Computed values

The reaction O-H* + MoCl5 → O-MoCl4* + HCl at a full inhibitor layer of trimethoxy(phenyl)silane (bound by SiPh(OMe)3 + H* → SiC8H11O2* + CH4O; 2.1 per nm²) on a-SiO2 with a surface OH coverage of 4.1 per nm² (1.45 nm² slab cell, gas phase at 10 Pa) was studied in transition-state theory on rev-vdW-DF2//r2SCAN+rVV10 (remark: not checked against measurements; an unconfirmed saddle; one patch of a glass that a learned potential made; the slab has a lower form; with estimated vibrations), where its log10 of the net rate per site in s⁻¹ at 250 °C, ignoring competing reactions equals -4.5, its log10 of the net rate per site in s⁻¹ at 400 °C, ignoring competing reactions equals -3.7 and its log10 of the net rate per site in s⁻¹ at 550 °C, ignoring competing reactions equals -3.2.
Within transition-state theory on optB88-vdW//r2SCAN+rVV10, the reaction N-H* + Ru(dmpd)2 → N-Ru(dmpd)* + Hdmpd (Ru(dmpd)2 = bis(2,4-dimethylpentadienyl)ruthenium) on amorphous Si3N4 with 4.3 NH2 and 4.3 NH per 100 Å² of surface (1.16 nm² slab cell, gas phase at 10 Pa) (remark: r2SCAN+rVV10 missed its lab check on sticking probabilities; its edge-sharing tetrahedra may be unusually reactive; one patch of a glass that a learned potential made; the slab has a lower form) is found to have a log10 of the net rate per site in s⁻¹ at 150 °C, ignoring competing reactions of -6.3, a log10 of the net rate per site in s⁻¹ at 250 °C, ignoring competing reactions of -3.9, a log10 of the net rate per site in s⁻¹ at 350 °C, ignoring competing reactions of -2.7 and a log10 of the net rate per site in s⁻¹ at 450 °C, ignoring competing reactions of -2.4.
The reaction [C4H9S]* + RuCp2 → C5H5* + [C4H9S]Ru(C5H5) (RuCp2 = bis(cyclopentadienyl)ruthenium) at a full inhibitor layer of butanethiol (bound by BuSH → C4H9S* + ½ H2; 5.7 per nm²) on Ru (0001), bare (1.57 nm² slab cell, gas phase at 10 Pa) was studied in transition-state theory on r2SCAN+rVV10 (remark: not checked against measurements; a higher saddle may lie on the way; an inhibitor lifts off the surface, over an unknown barrier; from a constrained structure, not a true saddle; includes a rearrangement of the surface; the top may be a constrained point on the way into the layer; with estimated vibrations), where its log10 of the net rate per site in s⁻¹ at 150 °C, ignoring competing reactions equals -42.8, its log10 of the net rate per site in s⁻¹ at 250 °C, ignoring competing reactions equals -34.7 and its log10 of the net rate per site in s⁻¹ at 350 °C, ignoring competing reactions equals -29.2.
The reaction Hf(NMe2)4 → C8H23HfN4* + H* (by C-H scission; Hf(NMe2)4 = tetrakis(dimethylamido)hafnium) at a full inhibitor layer of pyrrole (bound by pyrrole → C4H4N* + ½ H2; 4.7 per nm²), less one molecule per cell, on W (110), bare (1.48 nm² slab cell, gas phase at 10 Pa) was studied in transition-state theory on optB88-vdW//r2SCAN+rVV10 (remark: not checked against measurements; assumes that the H is carried off; with estimated vibrations), where its log10 of the net rate per site in s⁻¹ at 150 °C, ignoring competing reactions equals -0.2, its log10 of the net rate per site in s⁻¹ at 250 °C, ignoring competing reactions equals -1.4 and its log10 of the net rate per site in s⁻¹ at 350 °C, ignoring competing reactions equals -2.2.